First-principles data

compound, symmetry, functional, result
GaSnS₂, I4/mcm, r2SCAN, "electrons per atom (filled shells, Ga 4s) 1.0; band centre from the Fermi level (filled shells, Ga 4s) -9.44 eV; electrons per atom (filled shells, Ga 4p) 1.6; electrons per atom (filled shells, Sn 5s) 1.8; band centre from the Fermi level (filled shells, Sn 5s) -7.25 eV; electrons per atom (filled shells, Sn 5p) 1.9"
BaAu5In2, Pnma, r2SCAN, "electrons per atom (filled shells, Ba 5p) 6.0; band centre from the Fermi level (filled shells, Ba 5p) -13.94 eV; electrons per atom (filled shells, Au 5d) 9.7; band centre from the Fermi level (filled shells, Au 5d) -4.56 eV; electrons per atom (filled shells, In 5s) 1.4; band centre from the Fermi level (filled shells, In 5s) -5.97 eV"
cesium dititanate, C2/m, r2SCAN, "electrons per atom (filled shells, Cs 5p) 5.9; band centre from the valence band top (filled shells, Cs 5p) -6.62 eV; electrons per atom (filled shells, Ti 3d) 2.1; band centre from the valence band top (filled shells, Ti 3d) -2.17 eV; electrons per atom (filled shells, O 2p) 5.0; band centre from the valence band top (filled shells, O 2p) -1.48 eV"
Tl₂SnAs₂Se₆, P3̄, r2SCAN+rVV10, "electrons per atom (filled shells, Tl 6s) 1.9; band centre from the valence band top (filled shells, Tl 6s) -4.33 eV; electrons per atom (filled shells, Tl 6p) 1.0; electrons per atom (filled shells, Sn 5s) 1.3; band centre from the valence band top (filled shells, Sn 5s) -7.78 eV; electrons per atom (filled shells, Sn 5p) 2.1"
Pd₈GaTe₂, Immm, r2SCAN, "electrons per atom (filled shells, Pd 4d) 9.3; band centre from the Fermi level (filled shells, Pd 4d) -2.98 eV; electrons per atom (filled shells, Ga 4s) 1.2; band centre from the Fermi level (filled shells, Ga 4s) -7.05 eV; electrons per atom (filled shells, Ga 4p) 2.0; band centre from the Fermi level (filled shells, Ga 4p) -3.93 eV"
Tl₂HgHfCl₆, R3, r2SCAN+rVV10, "electrons per atom (filled shells, Tl 6s) 2.0; band centre from the valence band top (filled shells, Tl 6s) -3.02 eV; electrons per atom (filled shells, Tl 6p) 0.8; electrons per atom (filled shells, Hg 5d) 10; band centre from the valence band top (filled shells, Hg 5d) -3.91 eV; electrons per atom (filled shells, Hf 5d) 2.4"
MnAu2(CN)8·8H2O, P-1, r2SCAN+rVV10, "electrons per atom (filled shells, O 2p) 5.0; band centre from the valence band top (filled shells, O 2p) -5.43 eV; electrons per atom (filled shells, N 2p) 3.5; band centre from the valence band top (filled shells, N 2p) -4.63 eV; electrons per atom (filled shells, H 1s) 0.4; band centre from the valence band top (filled shells, H 1s) -8.55 eV"
MnFeGe, Pnma, r2SCAN, "electrons per atom (filled shells, Mn 3d) 5.7; band centre from the Fermi level (filled shells, Mn 3d) -2.79 eV; electrons per atom (filled shells, Fe 3d) 6.9; band centre from the Fermi level (filled shells, Fe 3d) -2.55 eV; electrons per atom (filled shells, Ge 4s) 1.5; band centre from the Fermi level (filled shells, Ge 4s) -9.90 eV"
Y₄Mg₃Ni, P4/mmm, r2SCAN, "electrons per atom (filled shells, Y 4d) 2.4; band centre from the Fermi level (filled shells, Y 4d) -1.36 eV; electrons per atom (filled shells, Ni 3d) 8.9; band centre from the Fermi level (filled shells, Ni 3d) -1.73 eV"
AmPO₄, P2₁/c, r2SCAN, "electrons per atom (filled shells, Am 6d) 1.1; band centre from the valence band top (filled shells, Am 6d) -5.20 eV; electrons per atom (filled shells, Am 5f) 6.2; band centre from the valence band top (filled shells, Am 5f) -0.63 eV; electrons per atom (filled shells, P 3p) 1.0; band centre from the valence band top (filled shells, P 3p) -6.78 eV"
antimony trisulfate, P2₁/c, r2SCAN, "electrons per atom (filled shells, Sb 5s) 1.8; band centre from the valence band top (filled shells, Sb 5s) -5.60 eV; electrons per atom (filled shells, Sb 5p) 1.3; band centre from the valence band top (filled shells, Sb 5p) -4.92 eV; electrons per atom (filled shells, S 3p) 1.2; band centre from the valence band top (filled shells, S 3p) -6.38 eV"
hexagonal YGaO3, P63cm, r2SCAN, "electrons per atom (filled shells, O 2p) 4.9; band centre from the valence band top (filled shells, O 2p) -1.69 eV"
CaMgAuZn, F4̄3m, r2SCAN, "electrons per atom (filled shells, Au 5d) 9.8; band centre from the Fermi level (filled shells, Au 5d) -4.70 eV; electrons per atom (filled shells, Zn 3d) 10; band centre from the Fermi level (filled shells, Zn 3d) -7.47 eV"
CsLaTeBr2, Cmcm, r2SCAN+rVV10, "electrons per atom (filled shells, Cs 5p) 6.0; band centre from the valence band top (filled shells, Cs 5p) -7.21 eV; electrons per atom (filled shells, La 5d) 1.7; electrons per atom (filled shells, La 4f) 0.2; band centre from the valence band top (filled shells, La 4f) -0.93 eV; electrons per atom (filled shells, Te 5s) 1.7"
Mg₂Ag₂Sn, P4/mbm, r2SCAN, "electrons per atom (filled shells, Ag 4d) 9.9; band centre from the Fermi level (filled shells, Ag 4d) -5.62 eV; electrons per atom (filled shells, Sn 5s) 1.8; band centre from the Fermi level (filled shells, Sn 5s) -7.16 eV; electrons per atom (filled shells, Sn 5p) 3.4; band centre from the Fermi level (filled shells, Sn 5p) -3.02 eV"
La₂Ni₃AgSi₄, P4̄m2, r2SCAN, "electrons per atom (filled shells, Ag 4d) 9.6; band centre from the Fermi level (filled shells, Ag 4d) -5.73 eV; electrons per atom (filled shells, Si 3p) 3.0; band centre from the Fermi level (filled shells, Si 3p) -3.10 eV"
Hf₄Ni₄Si₇, I4/mmm, r2SCAN, "electrons per atom (filled shells, Hf 5d) 3.3; band centre from the Fermi level (filled shells, Hf 5d) -2.92 eV; electrons per atom (filled shells, Ni 3d) 8.9; band centre from the Fermi level (filled shells, Ni 3d) -2.88 eV; electrons per atom (filled shells, Si 3p) 2.9; band centre from the Fermi level (filled shells, Si 3p) -4.40 eV"
YGaAl2, Cmcm, r2SCAN, "electrons per atom (filled shells, Al 3p) 2.1; band centre from the Fermi level (filled shells, Al 3p) -2.95 eV"
MnPaO₅, C2/c, r2SCAN, "electrons per atom (filled shells, O 2p) 4.6; band centre from the Fermi level (filled shells, O 2p) -2.41 eV"
Sr₂Ru₂GeN, Immm, r2SCAN, "electrons per atom (filled shells, N 2p) 4.1; band centre from the Fermi level (filled shells, N 2p) -4.82 eV"
SrPdZn₂Ge, Imm2, r2SCAN, "electrons per atom (filled shells, Pd 4d) 9.5; band centre from the Fermi level (filled shells, Pd 4d) -3.10 eV; electrons per atom (filled shells, Zn 3d) 10; band centre from the Fermi level (filled shells, Zn 3d) -7.45 eV; electrons per atom (filled shells, Ge 4s) 1.7; band centre from the Fermi level (filled shells, Ge 4s) -8.65 eV"
FeGe₂O₄, Imma, r2SCAN+U, "electrons per atom (filled shells, Fe 3d) 6.2; band centre from the valence band top (filled shells, Fe 3d) -4.76 eV; electrons per atom (filled shells, Ge 4s) 1.2; band centre from the valence band top (filled shells, Ge 4s) -6.84 eV; electrons per atom (filled shells, Ge 4p) 1.0; band centre from the valence band top (filled shells, Ge 4p) -6.32 eV"
Cs₂AlP₃O₁₀, P2₁/c, r2SCAN, "electrons per atom (filled shells, O 2p) 5.1; band centre from the valence band top (filled shells, O 2p) -3.15 eV"
CsNaCeF₆, P3̄1c, r2SCAN, "electrons per atom (filled shells, F 2p) 5.5; band centre from the valence band top (filled shells, F 2p) -0.83 eV"
Cu3ZnV4O14, P1, r2SCAN+U, "electrons per atom (filled shells, Cu 3d) 9.1; band centre from the valence band top (filled shells, Cu 3d) -3.22 eV; electrons per atom (filled shells, Zn 3d) 9.9; band centre from the valence band top (filled shells, Zn 3d) -4.33 eV; electrons per atom (filled shells, V 3d) 2.9; band centre from the valence band top (filled shells, V 3d) -3.45 eV"
Sr₂Pd₃PtBi₄, P4̄m2, r2SCAN+rVV10, "electrons per atom (filled shells, Bi 6p) 3.6; band centre from the Fermi level (filled shells, Bi 6p) -3.20 eV"
In₉SnTe₆, I4/m, r2SCAN+rVV10, "electrons per atom (filled shells, Te 5s) 1.7; band centre from the Fermi level (filled shells, Te 5s) -11.21 eV; electrons per atom (filled shells, Te 5p) 4.2; band centre from the Fermi level (filled shells, Te 5p) -2.83 eV"
Pd8Al2Sn, C2/m, r2SCAN, "electrons per atom (filled shells, Sn 5p) 2.5; band centre from the Fermi level (filled shells, Sn 5p) -3.96 eV"
Y9Mg4Pt, P63/mmc, r2SCAN, "electrons per atom (filled shells, Y 4d) 2.1; band centre from the Fermi level (filled shells, Y 4d) -1.10 eV; electrons per atom (filled shells, Pt 5d) 8.9; band centre from the Fermi level (filled shells, Pt 5d) -4.06 eV"
La₆Sb₅As, C2/m, r2SCAN+rVV10, "electrons per atom (filled shells, La 5d) 1.9; electrons per atom (filled shells, La 4f) 0.2; band centre from the Fermi level (filled shells, La 4f) -1.16 eV; electrons per atom (filled shells, Sb 5s) 1.5; band centre from the Fermi level (filled shells, Sb 5s) -8.42 eV; electrons per atom (filled shells, Sb 5p) 3.8"
trizinc diarsenate, C2/c, r2SCAN, "electrons per atom (filled shells, Zn 3d) 9.9; band centre from the valence band top (filled shells, Zn 3d) -3.94 eV; electrons per atom (filled shells, As 4s) 0.5; band centre from the valence band top (filled shells, As 4s) -8.70 eV; electrons per atom (filled shells, As 4p) 1.2; band centre from the valence band top (filled shells, As 4p) -4.71 eV"
AgAs₂O₆, C2/m, r2SCAN, "electrons per atom (filled shells, O 2p) 4.9; band centre from the valence band top (filled shells, O 2p) -3.52 eV"